Calculated properties

When AgF6HfNa (P-31c) is calculated with r2SCAN, the formation energy is -3.19 eV per atom.